Simulation summary

AlAg₂GeS₄ (I-4) by r2SCAN => ΔHf -0.49 eV per atom
HgRb₂I₄ (P2₁/m) by r²SCAN+rVV10 => ΔHf -1.14 eV per atom